* silicon dangling bond with two Si neighbors and one O neighbor, near the interface between Si(001) and SiO2, 1.2 Å into the Si from interface 1, total charge 0, reaction: Si-H + H2O → Si-OH + H2: r2SCAN+rVV10 (remark: one path at one site in one model; the products have a lower arrangement; not checked against measurements) product-state energy referenced to the isolated neutral passivated defect and gaseous H2O -0.45 eV